HSE06 on r2SCAN geometries predicts that an In atom (neighbours O at 2.05, 2.07, 2.13, 2.15 and 2.20 Å; nearest metal Zn at 3.03 Å; 4.75 Å from the defect) at an O vacancy (charge +1; the missing O was bonded to 2 In and 2 Zn; nearest metals In at 2.1 Å, Zn at 2.4 Å, In at 2.4 Å, Zn at 2.8 Å and Zn at 3.8 Å) in amorphous InGaZnO4 (remark: not checked against measurements; a learned potential made the glass; it may ionize in a larger cell; this method's Ga and In couplings were 30 to 70% too small in two measured radicals; the isotropic part lacks core polarization; this form is never the stable one in HSE06) has an isotropic hyperfine parameter a for In-115 of 202 MHz, a smallest-magnitude eigenvalue of the In-115 hyperfine matrix of 201 MHz, a middle eigenvalue of the In-115 hyperfine matrix (ordered by magnitude) of 202 MHz and a ¹¹⁵In HFCC (largest-magnitude principal component) of 205 MHz.